The reaction MoCl5 → MoCl4* + Cl* at a full inhibitor layer of bis(dimethylamino)dimethylsilane (bound by SiMe2(NMe2)2 → SiC6H17N2* + ½ H2; 1.9 per nm²), less one molecule per cell, on bare Ru(0001) (1.57 nm² cell, gas at 10 Pa) was studied in transition-state theory on rev-vdW-DF2//r²SCAN+rVV10 (remark: not checked against measurements; with estimated vibrations), where its Arrhenius parameter Ea for the rate constant from the adsorbed state at 400 °C equals 0.17 eV, its log10(k/s⁻¹) from the adsorbed state at 400 °C equals 11.9, its base-10 logarithm of the reverse rate coefficient in s⁻¹ at 400 °C equals 10.2 and its log10 of the forward turnover frequency in s⁻¹ at 400 °C, neglecting the reverse reaction equals 4.1.

cleavage of the CoF2–NH2 bond in gas-phase CoF2(NH2) was studied in r²SCAN-D4//ωB97X-D3(BJ) (remark: not checked against measurements), where its bond dissociation energy at 0 K equals 2.15 eV.

Within RPBE ΔSCF on r²SCAN+rVV10 geometries, a surface Ru atom (bonded to 6 Al and 4 Ru, and to 2 Cl and Mo of the adsorbate; 0.4 Å above the adsorbate-free surface's top heavy atom) beside intact adsorbed MoOCl4 on clean RuAl(110) surface (coverage 1.00 per nm²) (remark: its lab check passed, but had no case like this; its calibration, in a metal, may not carry over; at best metastable, as a reacted form is lower) is found to have a Ru 3d5/2 binding energy (referenced to the Fermi level, calibrated to one measured line) of 279.21 eV.

Within r²SCAN+rVV10, an N atom (bonded to 2 C, and to Si of the surface) of intact adsorbed pyridine on am-SiO2 with a surface F concentration of 4.1 at./nm² (coverage 0.69 per nm²) (remark: one small patch, and a learned potential made the glass; the surface is metastable, as it has a lower form) is found to have a bonded N–C distance of 1.34 Å, a N–Si(surf) bond length of 2.09 Å and a vertical position with respect to the top non-H surface atom prior to adsorption of 0.2 Å.

Within r²SCAN+rVV10, a freestanding (210)-oriented antipolar Pbca HfO2 thin film with a thickness of 12 cation layers (indexed on a 10.0 × 5.2 × 5.0 Å cell, bare) (remark: not checked against measurements) is found to have a mean bond length in cation plane 1 from each surface, averaged over both sides of 2.061 Å, a mean bond length in cation plane 2 from each surface, averaged over both sides of 2.128 Å, a mean bond length in cation plane 3 from each surface, averaged over both sides of 2.127 Å, a mean bond length in cation plane 4 from each surface, averaged over both sides of 2.132 Å, a mean bond length in cation plane 5 from each surface, averaged over both sides of 2.133 Å and a mean bond length in cation plane 6 from each surface, averaged over both sides of 2.133 Å.

An In atom (neighbours O at 2.08, 2.11, 2.14, 2.15 and 2.17 Å; nearest metal Zn at 2.84 Å; 5.93 Å from the defect) at an O vacancy holding one H (charge 0; as H on metal; the missing O was bonded to 2 In and 1 Ga; nearest metals Ga at 1.7 Å, In at 2.3 Å, In at 3.3 Å, Ga at 3.5 Å and Zn at 3.7 Å) in a-InGaZnO4 cooled at a rate of 270 × 10¹² K/s was studied in r2SCAN (remark: not checked against measurements; a learned potential made the glass; this method's Ga and In couplings were 30 to 70% too small in two measured radicals; the isotropic part lacks core polarization; this form is never the stable one in HSE06), where its ¹¹⁵In hyperfine tensor average (Axx + Ayy + Azz)/3 equals 48.1 MHz, its weakest principal hyperfine coupling to the indium-115 nucleus equals 47.3 MHz, its ¹¹⁵In hyperfine coupling tensor principal component (intermediate in magnitude) equals 48.0 MHz and its principal hyperfine parameter Aii of ¹¹⁵In (largest in magnitude) equals 49.0 MHz.

Within a collision-limit estimate on PBE0-D3(BJ), the gas-phase reaction Pt(guan)2 → Pt(guan) + guan (guan: N,N'-diisopropyl-2-dimethylamidoguanidinato) (remark: not checked against measurements) is found to have an upper-limit estimate of log10(k∞ / s⁻¹) at T = 200 °C of -27.0, an upper-limit estimate of log10(k∞ / s⁻¹) at T = 300 °C of -18.4 and an upper-limit estimate of log10(k∞ / s⁻¹) at T = 400 °C of -12.3.

the gas-phase ligand exchange CrO2Cl2 + Si2H6 → CrH(O)2Cl + SiH3SiH2Cl was studied in ωB97M-V//ωB97X-D3(BJ) (remark: not checked against measurements), where its enthalpy of activation at 298 K (singlet pathway, from separated reactants) equals 97.7 kJ/mol.

Within LAK + Landauer transport, Cu at the Σ13(431)[-111] symmetric tilt GB in bcc Mo (substituting for Mo, 0.99 solute atoms per nm²) (remark: the same calculation in r2SCAN missed its lab check on pure metals' clean boundaries; may not be converged) is found to have an impurity-induced excess boundary resistance (resistance × area) of 0.055 fΩ m², a resistance-area product of 0.917 fΩ m², a mean electron reflectance of 51.1 % and a Landauer conductance per unit cross-sectional area of 0.5574 ×10¹⁵ S/m².

Sb on Ge's site at the 30° Shockley partial in Ge (Fd-3m) (Burgers vector 1/6⟨112⟩, line along ⟨110⟩, glide plane (111), core structure: glide set, with its core atoms paired along the line, one defect per 16.1 Å of line) was studied in HSE06 on r²SCAN geometries (remark: not checked against measurements; an electronic state is unsure), where its most stable charge state at the dislocation core with the Fermi level at mid-gap equals 1 e and its most stable charge state in the bulk with the Fermi level at mid-gap equals 1 e.

a stack of Si3N4 on the polar faces of GaN (interface 2, the N face, (000-1), of GaN against Si3N4) was studied in HISS (remark: one small model of the interface; the same calculation in HSE06 missed its lab check), where its valence-band offset between GaN and amorphous Si3N4, positive when the GaN VBM is higher equals -0.22 eV and its conduction band edge offset between GaN and amorphous Si3N4 (positive when the GaN edge is lower) equals 1.44 eV.

An O atom (bonded to 5 Zn at 1.91 to 2.47 Å) in amorphous indium zinc oxide with an atomic In:Zn ratio of 1:3 (defect-free, quenched sample 3) was studied in r²SCAN with semicore states (remark: such values missed their lab check; a learned potential made the glass), where its ¹⁷O quadrupolar coupling constant C_Q equals -4.01 MHz.